{"formula": "monoclinic ZrO2", "sg": "P21/c", "case": "Cl on O's site next to Si on Zr's site, charge 0, spin 1/2, on the O site with 3 Zr at a mean 2.09 Å, about C1 symmetry, nucleus: Zr with 7 O at 2.05 to 2.31 Å, 3.3 Å from the atom with the most spin", "xc": "hybrid DFT (HSE06)", "remark": "not checked against measurements; this charge is never the stable one", "C_Q(⁹¹Zr) [MHz]": -22.8, "asymmetry parameter of the electric-field-gradient (EFG) tensor": 0.39}